Simulation summary

formula; system; functional; remark; result
OH-terminated α-cristobalite SiO2(101) (4.9 single silanols/nm²); etch step (*O)3Si(OH) + HF(g) + HF(g) → (*O)2SiF(OH) + *OH + HF(g) (HF breaking the Si-O back bond, with a second HF as the proton's relay), surface unit cell of 1.63 nm²; RPBE//r2SCAN+rVV10; r2SCAN+rVV10 missed its lab check on barriers; "activation energy Ea, referenced to the adsorbed state 1.56 eV; transition state energy with respect to the separated reactants 0.78 eV; reverse barrier from the adsorbed products 0.44 eV"
(2×1)-reconstructed Si0.5Ge0.5(100) surface with each dimer atom terminated by one hydrogen atom; "etch step (*Si)2SiF2 + HF(g) → (*Si)SiF3 + *SiH (HF breaking the Si-Si back bond; once the site has reacted with 1 HF), attack on the 2.35 Å bond of Si, initial distances to F, F, Si and Si of 1.60, 1.61, 2.34 and 2.35 Å respectively, 1.22 nm² slab cell"; r2SCAN+rVV10; "this method missed its lab check on barriers; a lower path may exist; one random arrangement of the alloy"; "forward barrier from the adsorbed state 1.53 eV; TS energy relative to isolated reactants 1.21 eV; energy barrier for the reverse reaction 2.51 eV"